Calculated properties

- a-SiO₂ (4.1 OH/nm²), WF6 adsorbed on a full inhibitor layer of acetic acid (bound by AcOH + OH* → C2H3O2* + H2O; 3.4 per nm²), less one molecule per cell,, 1.45 nm² periodic slab, gas held at 10 Pa: transition-state theory on optB88-vdW//r²SCAN+rVV10 (remark: not checked against measurements; one patch of a glass that a learned potential made; the slab has a lower form; with estimated vibrations) lg θ_eq for molecular adsorption at 400 °C, with no reactions considered -8.6